Computed values

Within DFT (PBEsol), SbGaAlP3 (space group Imm2) is found to have a crystallographic density D_x of 3.730 g/cm³, an average nearest-neighbor distance of 2.420 Å, an a of 3.906 Å, a length of lattice vector b of 3.918 Å, a c-axis length of 18.11 Å and an average nearest-neighbor distance at the 4-coordinate Sb site of 2.700 Å.